Calculated properties

r2SCAN predicts that Cu2HgO (I4_1/amd, No. 141) has an electric field gradient Vzz at Cu of -7.67 ×10²¹ V/m², an electric field gradient asymmetry η at the copper nucleus of 0.10, an abs(CQ) for Cu of 40.8 MHz, a maximum copper nuclear quadrupole resonance (NQR) frequency of 20.4 MHz, an electric field gradient Vzz at O of 4.35 ×10²¹ V/m² and an electric field gradient asymmetry η at the oxygen nucleus of 0.00.
r2SCAN predicts that Mg2Ag5Ga4 (Immm, No. 71) has a nearest-neighbour bond length d(Ag–Ga) of 2.59 Å and a nearest-neighbour bond length d(Mg–Ga) of 2.87 Å.
r2SCAN predicts that CoPaNpS4 (P-1, No. 2) has a formation energy per atom of -1.6 eV/atom.
r2SCAN+rVV10 shifted to the HSE06 gap gives C4H6N2O4 (P-1, No. 2) a refractive index (589 nm, 42° from c) of 1.46, a refractive index for 589 nm light polarised at an angle of 21° to the b-axis of 1.68 and a refractive index (589 nm, 49° from c) of 1.83.
r2SCAN predicts that FeRh5Zn2B2 (P4/mbm, No. 127) has an average Bader volume of Fe of 10.2 Å^3, an average Bader volume of Rh of 15.5 Å^3, an average Bader volume of Zn of 11.1 Å^3 and an average Bader volume of B of 6.5 Å^3.
r2SCAN gives SrIn4 (I4/mmm, No. 139) a V/N of 29 Å3/atom.
r2SCAN+rVV10 predicts that KAgZnCl4 (P2_1/m, No. 11) has a V/N of 25 Å3/atom.
r2SCAN+rVV10 predicts that Rb5GeP3 (Pnma) has an electron effective mass along b of 0.94 mₑ, an effective mass of electrons along the crystallographic a axis of 0.95 mₑ and an electron effective mass along [001] of 2.1 mₑ.
r2SCAN+rVV10 predicts that C15H15N3O3S (P-1, No. 2) has a calculated E_gap of 3.4 eV.
r2SCAN gives Pt3Al2 (P-3m1, No. 164) a D(EF) with spin-orbit interaction of 0.62 per eV per atom and a cohesive energy with SOC of 5.41 eV/atom.
r2SCAN gives W4Mo5 (I4/mmm, No. 139) a number of 5d electrons per tungsten atom in filled states of 4.9, a mean energy of the filled tungsten 5d states measured from the Fermi level of -3.18 eV, a number of 4d electrons per molybdenum atom in filled states of 5.2 and a mean energy of the filled molybdenum 4d states measured from the Fermi level of -3.05 eV.
HSE06 gives CsAu2PS4 (I222, No. 23) a calculated smallest direct gap of 2.77 eV, a calculated SOC-corrected band gap of 2.54 eV and a calculated minimum direct band gap with spin-orbit coupling of 2.62 eV.
r2SCAN predicts that SrCaMg2Ag4 (R-3m, No. 166) has a R at λ = 450 nm of 73 %, a R at λ = 550 nm of 75 %, a R at λ = 633 nm of 76 % and a R at λ = 650 nm of 76 %.
r2SCAN predicts that the 193Ir Mössbauer parameters of HfFeIr (Imma, No. 74) has an isomeric shift of iridium referred to Ir metal of 1.28 mm/s.
r2SCAN predicts that Sc6Si2TeSe3 (C2/m, No. 12) has a V/N of 21 Å3/atom.
r2SCAN predicts that Na4B2O5 (C2/c, No. 15) has a me* (6° from c*) of 0.50 mₑ and a me* perpendicular to that axis of 0.56 mₑ.